1. FeMn2Ge, (110)-oriented film, approx. thickness 8 Å, Re instead of the outermost Mn: r²SCAN (remark: doubtful) E_vac − EF 4.79 eV
2. CsH2I in Pmmn: LDA me* 1.02 m₀